Task: estimate the rev-vdW-DF2 result for an atomically thin sheet of α-SnSe in No. 62 (layer number N = 1).
Answer: formation enthalpy -0.33 eV/atom

Q: What does DFT (PBEsol) give for a (1 1 0)-oriented surface of cubic EuB₆ in No. 221 (thickness t = 5.8 Å) (remark: doubtful)?
A: The average DOS within approximately ±0.2 eV of the Fermi level is 0.561 states/eV per atom and the DOS spin polarization near EF is 63.98 %.

Task: estimate the SevenNet-0 (machine-learned potential) result for a neutral Zn vacancy (site 3 of 3) in HgZn3S4 in Pm (under +2% of biaxial strain in the (010) plane ({11-20} on the underlying hexagonal axes), 32-atom cell, from the pure elements).
Answer: defect formation energy 2.86 eV

Task: estimate the revPBE result for orthorhombic ordered W₀.₅Mo₀.₅O₂ in No. 65.
Answer: average DOS within approximately ±0.4 eV of the Fermi level 0.335 states/eV per atom

Task: estimate the DFT (PBEsol) result for monoclinic CdSiO₃ in No. 12.
Answer: formation enthalpy -1.95 eV/atom
As measured, CdSiO3 (monoclinic, P21/c) has a formation enthalpy of -1189 kJ/mol (298 K).

Task: estimate the PBEsol+U result for the (0001) surface of ilmenite NiTiO3 in R-3 (4.6 Å film) (remark: doubtful: it includes the strain energy of another functional's geometry).
Answer: surface energy γ 2.19 J/m^2

Q: What does DFT (PBEsol) give for a (112̄0)-oriented surface of trigonal In₂AlSb₂As in No. 156 (thickness t = 11.1 Å)?
A: The surface energy γ is 0.49 J/m^2.

Task: estimate the DFT (PBE) result for a (1 0 0)-oriented surface of tetragonal ordered Ga₀.₈Al₀.₂P in No. 82 (thickness t = 4.4 Å).
Answer: average nearest-neighbor distance 2.349 Å, film thickness (nucleus to nucleus) 3.300 Å and closest atom–atom distance 2.242 Å

Task: estimate the SevenNet-0 (machine-learned potential) result for Sn-site Sb (SbSn) (site 3 of 5) in monoclinic ordered Sn₀.₅Ge₀.₄Si₀.₁ in No. 8 (1 out of 15).
Answer: ΔE_sub 0.04 eV

Q: What does r²SCAN+rVV10 give for a (1 1 0)-oriented surface of tetragonal TiCoCuAl in No. 99 (thickness t = 5.9 Å) (remark: doubtful: it includes the strain energy of another functional's geometry)?
A: The surface energy γ is 2.04 J/m^2.

Task: estimate the DFT (PBE) result for Sn-site Ga (GaSn) (site 1 of 2) in orthorhombic HfSn₂SiO₈ in No. 35 (1 out of 8) (remark: doubtful: it includes the strain energy of another functional's geometry).
Answer: ΔE_sub 0.50 eV

Q: What does DFT (PBEsol) give for a (1 1 0)-oriented surface of tetragonal WP in No. 109 (thickness t = 4.5 Å)?
A: The surface energy γ is 2.08 J/m^2.

Task: estimate the PBE+D3(BJ) result for Janus SnSSe in P3m1.
Answer: volume per atom 23.9 Å³ per atom

Q: What does HSE06 hybrid DFT give for a (112̄0)-oriented surface of trigonal Al₂NP in No. 156 (thickness t = 5.2 Å)?
A: The ionization potential (IP) is 5.86 eV.

Task: estimate the PET-MAD-S 1.6 (machine-learned potential) result for cubic PbSi₃Ge₄ in No. 215.
Answer: Γ-point frequency of the computational cell's topmost phonon branch 380.4 cm-1 and mixing energy relative to SiGe and PbGe in the F4̄3m structure 62.49 meV atom⁻¹

Task: estimate the HSE06@PBE result for a (100) thin film of ordered Mg₀.₅Zn₀.₅F₂ (thickness ≈ 13 Å, indexed as {110} in the underlying tetragonal cell, Cl substituted for the outermost F).
Answer: ionization potential (IP) 7.90 eV

Task: estimate the vdW-DF2 result for a (112̄0)-oriented surface of trigonal Na₃Cl₂I in No. 164 (thickness t = 8.5 Å).
Answer: ionization potential (IP) 5.70 eV

Q: What does LAK give for Ge2N2O in Cmc21 (remark: doubtful: it includes the strain energy of another functional's geometry)?
A: The formation enthalpy is -0.67 eV/atom.

Task: estimate the PBE+D3(BJ) result for trigonal PtSTe in No. 156.
Answer: lattice parameter along the a axis 3.838 Å and c-axis lattice parameter 4.729 Å

Q: What does revTPSS give for a neutral Se vacancy (next to 3 Bi and 3 Sb) in a sheet of BiSbSe3 (35-atom cell) (remark: doubtful)?
A: The ionization potential (IP) is 5.44 eV.

Task: estimate the AM05 result for TiVO4 in Pmn21.
Answer: net spin moment 0.17 μ_B/atom

Task: estimate the DFT (PBE) result for Si-site Ga (GaSi) (next to 4 Ge) in trigonal GeSi₂C₂Sn in No. 156 (25% Ga-doped).
Answer: average DOS within approximately ±0.4 eV of the Fermi level 0.156 states/eV per atom

Q: What does rVV10 give for a sheet of β-PbO in Pbcm (1 layer)?
A: The cleavage energy is 0.42 J/m^2.

Q: What does MACE-MPA-0 (machine-learned potential) give for a (1 0 0)-oriented surface of orthorhombic TiSiGe in No. 43 (thickness t = 3.7 Å)?
A: The surface energy γ is 1.54 J/m^2.

Task: estimate the DFT-LDA result for an atomically thin sheet of trigonal NbSSe in No. 164 (layer number N = 1) (remark: doubtful).
Answer: work function Φ 6.07 eV

Task: estimate the LAK result for GeSi4C4Sn in Cm (remark: doubtful).
Answer: average DOS within approximately ±0.4 eV of the Fermi level 0.093 states/eV per atom

Task: estimate the DFT (PBEsol) result for monoclinic Ag₂SbPS₆ in No. 8.
Answer: formation enthalpy -0.09 eV/atom

Q: What does PBE+D3(BJ) give for monoclinic HfSSe in No. 12?
A: The harmonic mean of the directional hole effective masses is 0.355 m₀.

Task: estimate the vdW-DF-cx result for monoclinic PdNiTe₄ in No. 12 (remark: doubtful: it includes the strain energy of another functional's geometry).
Answer: formation enthalpy -0.19 eV/atom

Task: estimate the MACE-MPA-0 (machine-learned potential) result for monoclinic VWSi₄ in No. 12.
Answer: incompressibility 239 GPa

Q: What does PET-OMat-S (machine-learned potential) give for NiCuAl3 in P3m1?
A: The formation enthalpy is -0.43 eV/atom.

Task: estimate the DFT (PBEsol) result for CoNiSi4 in C2/m.
Answer: lattice parameter along the a axis 12.51 Å, b-axis lattice constant 3.770 Å, c-axis lattice parameter 6.535 Å, mass per unit volume 5.036 g/cm3, average nearest-neighbor distance 2.293 Å and β angle of the conventional unit cell 100.1 °